First-principles data

Within r2SCAN+rVV10, the reaction NH2* + EtSH → SEt* + NH3 (EtSH = ethanethiol) on non-crystalline Si₃N₄ with 4.3 surface NH₂ and 4.3 surface NH per square nanometer (1.16 nm² cell) (remark: not checked against measurements; its edge-sharing tetrahedra may be unusually reactive; one patch of a glass that a learned potential made; the slab has a lower form) is found to have a reaction energy with the products still adsorbed, referenced to the separated reactants of -0.69 eV, a net reaction energy with reactants and products at infinite separation of -0.17 eV and an energy of desorption of the volatile product of 0.52 eV. Within CCSD(T)//ωB97X-D3(BJ), the gas-phase addition OsO4 + H2 → OsO2(OH)2 (remark: not checked against measurements) is found to have a ΔrH(298 K) of -105.6 kJ/mol. Ti on Al's site next to interstitial H in wurtzite AlN [P63mc] (charge 0) was studied in r2SCAN (remark: such values missed their lab check, which had only other elements), where its initial-state Al 2p BE shift vs. the perfect crystal (avg. of 2 atoms, 2.3 Å from defect center) equals 0.06 eV, its initial-state Al 2p BE shift vs. the perfect crystal (avg. of 2 atoms, 2.7 Å from defect center) equals 0.15 eV, its initial-state Al 2p BE shift vs. pristine bulk (one atom, 3.3 Å from defect center) equals 0.05 eV, its initial-state Al 2p BE shift vs. pristine bulk (one atom, 3.5 Å from defect center) equals -0.01 eV and its initial-state Al 2p BE shift vs. pristine bulk (one atom, 4.5 Å from defect center) equals -0.16 eV. A Zn atom (bonded to 4 O; 3.74 Å from the defect) at interstitial H (charge -1; as a hydroxyl; nearest metals In at 2.6 Å, In at 2.6 Å, In at 3.2 Å, Ga at 3.3 Å and Zn at 3.7 Å) in amorphous In-Ga-Zn oxide (In:Ga:Zn = 3:1:1) was studied in LAK on r2SCAN geometries (remark: such values missed their lab check; a learned potential made the glass; metals trap two of the electrons, and in HSE06 such forms are almost never as stable as charge +1), where its ⁶⁷Zn NQCC (C_Q) equals 33.5 MHz. Within r2SCAN+rVV10, CF₂ on the dehydroxylated, siloxane-bridged α-quartz SiO₂(0001) surface (coverage 0.70 per nm², intact) is found to have a closest-contact distance between adsorbate C and surface O atoms not bonded to each other of 3.12 Å and a largest-magnitude change in C-F bond length on adsorption (signed) of 0.001 Å. Within r2SCAN, an O atom (bonded to 2 In, 1 Ga and 1 Zn at 1.86 to 2.34 Å) in amorphous InGaZnO₄ (defect-free, quenched sample 1) (remark: such values missed their lab check; a learned potential made the glass) is found to have a ¹⁷O NMR quadrupolar coupling parameter C_Q of -3.18 MHz and an EFG tensor asymmetry of 0.60. The reaction Si-Si + H2O → Si-OH + H-Si of one molecule with one Si-Si bond in silicon-rich a-SiN:H ([H] = 13 at.%, cell composition Si₅₂N₅₆H₁₆) (at one 2.26 Å bond picked for a low transition state, with the attacked Si bonded to 3 N and 1 Si, and the leaving Si to 3 N and 1 Si at angles of 96°, 109° and 122° to the bond) was studied in transition-state theory on r2SCAN+rVV10 (remark: not checked against measurements; the glass is a bond-switching model; the highest of 2 saddles; no tunnelling or back reaction), where its log₁₀(k0/s⁻¹) at 25 °C, with the zero-point term absorbed into the prefactor k0 equals 14.9, its log10 of the reaction rate constant k in s⁻¹ at 400 °C, starting from the molecular precursor state beside the bond equals 3.1, its log10 of the rate in s⁻¹, normalized per bond, at the equilibrium gas loading for 1 bar and 400 °C equals -0.7, its log₁₀(k0/s⁻¹) at 400 °C, with the zero-point term absorbed into the prefactor k0 equals 13.8, its log10 of the reaction rate constant k in s⁻¹ at 900 °C, starting from the molecular precursor state beside the bond equals 7.4 and its log10 of the rate in s⁻¹, normalized per bond, at the equilibrium gas loading for 1 bar and 900 °C equals 1.9. The reaction BH2* → BH* + H* (decomposition of an adsorbed fragment; the group's H moves to a surface Si atom that is three or more bonds from its site, and its B atom bonds to a surface Ge atom that is bonded to its site) at the two atoms of one dimer (Ge-BH2 and Ge-H) on otherwise bare Si(001)-(2×1) (2.36 nm² cell) was studied in r2SCAN+rVV10 (remark: not checked against measurements; a state with two lone dangling bonds may have a lower, spin-polarized form; the surface rearranged as it relaxed), where its reaction energy ΔE equals 0.19 eV. Within binary-encounter-Bethe (BEB) theory on Hartree-Fock orbitals with an ωB97M-V threshold, gaseous SiCl2(CO) (name: carbonyldichlorosilicon) (remark: not checked against measurements) is found to have a total electron ionization cross section at 70 eV of 11.8 Å², a total electron ionization cross section at 100 eV of 11.4 Å², a total electron ionization cross section at 200 eV of 8.92 Å², a total electron ionization cross section at 500 eV of 5.18 Å² and a total electron ionization cross section at 1000 eV of 3.13 Å². Within r2SCAN + Kubo-Greenwood on PBEsol geometries, Zr randomly substituted for Si in zirconium monosilicide (ZrSi) [Cmcm] (6.2 per 100 lattice sites, or 12% of the Si sites, atoms at rest, averaged over directions) (remark: not checked against measurements) is found to have a residual resistivity ρ0 of 172 μΩ·cm and a ρ_res/c (c = defect concentration) of 28 μΩ cm per % of sites. gaseous AlCl3(SMe2) (name: trichloro(dimethyl sulfide)aluminium) was studied in ωB97M-V//ωB97X-D3(BJ) (remark: not checked against measurements), where its ionization energy without geometry relaxation equals 10.66 eV, its adiabatic IE to a weakly bound cationic complex of fragments equals 9.45 eV, its adiabatic electron affinity (anion is a weakly bound complex of fragments) equals 1.10 eV and its vertical electron detachment energy of the weakly bound anionic fragment complex equals 4.92 eV. Within HISS + one-dimensional multiphonon theory with HSE06 coupling, V(O)-F(O) in monoclinic hafnium oxide [P2₁/c] (on the O site with 3 Hf neighbours at a mean 2.08 Å and the O site with 3 Hf neighbours at a mean 2.08 Å, net spin 1 μB at charge +2 and 0 μB at charge +1, in a metastable form at charge +1) (remark: the pair isn't bound at some charges; other routes probably dominate; such values missed their lab check badly, and real capture can be far faster) is found to have a direct multiphonon electron capture cross-section at 300 K, charge state +2 of 1.3e-17 cm². Within RPBE//rev-vdW-DF2, the dissociation of adsorbed MoO(NH)Cl₂ into adsorbed MoO(NH)Cl and Cl on Mo/N-terminated β-Mo₂N(001) (remark: this method puts whole depositions too far uphill) is found to have a reaction energy with each species adsorbed separately of 0.28 eV. the coincidence interface of Ru(0001) with two sheets of graphene (matched at 13:16 surface cells, rotated by 13.9°, graphene strained by -1% and -1%) was studied in r2SCAN+rVV10 (remark: an idealized interface; a lower structure may exist), where its shortest Ru-C distance across the interface equals 2.22 Å. Within r2SCAN with HSE06 band edges, the point defect H(N) in disilicon dinitride oxide (Si₂ON₂) [Cmc2₁] is found to have a zero-phonon line energy E_ZPL for capture of an electron by the defect with charge +2 of 4.17 eV, a reorganization energy for electron capture by the q = +2 defect of 1.57 eV, an average phonon energy for electron capture in charge state +2 of 68 meV, a Huang–Rhys factor S (lower bound, electron capture, q = +2) of 23.0, a classical barrier for nonradiative electron capture in the +2 charge state of 1.07 eV and a full width at half maximum of the emission band at 300 K for electron capture at charge +2 of 0.83 eV. indium and tantalum co-doped HfO₂, antipolar orthorhombic phase (Pbca), at 12.5% and 12.5% of cation sites, respectively (stress-free, one quasi-random Hf24In4Ta4O64 cell) was studied in PBEsol (remark: not checked against measurements), where its pseudocubic lattice parameter, shortest axis equals 4.987 Å, its intermediate pseudo-cubic cell parameter equals 5.048 Å and its largest of the three pseudocubic cell lengths equals 5.213 Å.